Sc3Al2N5 (C2/m); GGA-PBE; ΔEf -1.54 eV atom⁻¹
MgRuP₂ (R3m, #160); GGA-PBE; ΔEf -0.12 eV atom⁻¹
FeCoNi (I4mm, #107); SevenNet-l3i5 (machine-learned potential); ΔEf -0.07 eV atom⁻¹
CoMo (P6̄m2, #187); MACE-MPA-0 (machine-learned potential); ΔEf 0.21 eV atom⁻¹
Pb5S3Te2 (I4/mmm); PET-MAD-S 1.6 (machine-learned potential); ΔEf -0.58 eV atom⁻¹
TaCo₂Al (P4/mmm, #123); GGA-PBE; ΔEf -0.39 eV atom⁻¹
SnMoSSe₃ (P3m1, #156); rev-vdW-DF2; ΔEf -0.33 eV atom⁻¹
ordered K₀.₅Li₀.₅TaO₃ (Pmm2, #25); LDA; ΔEf -3.02 eV atom⁻¹
Na₂SnPbI₆ (P4/mmm, #123); PBE+D3(BJ) (remark: doubtful: it includes the strain energy of another functional's geometry); ΔEf -0.89 eV atom⁻¹
PbSn2O3 (P4/nmm); LDA (remark: doubtful: it includes the strain energy of another functional's geometry); ΔEf -1.44 eV atom⁻¹
Cu3Au-type CdPt₃; GGA-PBEsol; ΔEf -0.17 eV atom⁻¹
ordered Hf₀.₅Ti₀.₅B (Pmn2₁, #31); GGA-PBEsol; ΔEf -0.80 eV atom⁻¹
HfMoTi₂O₈ (C222, #21); TPSS (remark: doubtful: it includes the strain energy of another functional's geometry); ΔEf -2.79 eV atom⁻¹
MnFeCo (P3m1, #156); LDA; ΔEf -0.05 eV atom⁻¹
K₅LiS₆ (Amm2, #38); r²SCAN (remark: doubtful: it includes the strain energy of another functional's geometry); ΔEf -1.06 eV atom⁻¹
MnP-type FeAs (Pnma, #62); vdW-DF-cx (remark: doubtful: it includes the strain energy of another functional's geometry); ΔEf -0.16 eV atom⁻¹ [measured: formation enthalpy = -43.51 kJ/mol (westerveldite, 298.15 K)]
RhCuAl₂ (P4/mmm, #123); r²SCAN; ΔEf -0.69 eV atom⁻¹
NiWSi₄ (F222, #22); PET-OMat-S (machine-learned potential); ΔEf 0.01 eV atom⁻¹
ThRu₂Sn₂ (I4/mmm, #139); MS2; ΔEf -0.37 eV atom⁻¹
KScTi₂O₆ (Amm2, #38); GGA-PBEsol; ΔEf -2.98 eV atom⁻¹
In₄B₃P₇ (Cm, #8); PET-OMat-S+D3(BJ) (machine-learned potential); ΔEf -0.04 eV atom⁻¹
Pb6ZnSe7 (R-3m); r²SCAN (remark: doubtful: it includes the strain energy of another functional's geometry); ΔEf -0.62 eV atom⁻¹
FeCo₃PdNi₃ (P4̄m2, #115); SevenNet-0 (machine-learned potential); ΔEf 0.05 eV atom⁻¹
WHfS₂Se₂ (Pm, #6); r2SCAN+rVV10 (remark: doubtful: it includes the strain energy of another functional's geometry); ΔEf -1.01 eV atom⁻¹
RuIrNi₂Si₈ (P4/mmm, #123); GGA-PBE; ΔEf -0.40 eV atom⁻¹
NdAuPb (P6₃/mmc, #194); GGA-PBEsol; ΔEf -0.60 eV atom⁻¹
Li₂Nb₂O₃S₃ (R3, #146); SevenNet-l3i5 (machine-learned potential); ΔEf -1.58 eV atom⁻¹
NaFeF₃ (Cmcm, #63); GGA-PBE; ΔEf -2.25 eV atom⁻¹
AgCu3Ni2Sn2 (Amm2); GGA-PBE; ΔEf -0.01 eV atom⁻¹
FeAu₂Ni (P4/mmm, #123); MACE-MPA-0 (machine-learned potential) (remark: not the ground state); ΔEf 0.15 eV atom⁻¹
EuPd2PAs (P4mm); SevenNet-l3i5 (machine-learned potential); ΔEf -0.86 eV atom⁻¹
In2AlP2As (Cm); LDA; ΔEf -0.33 eV atom⁻¹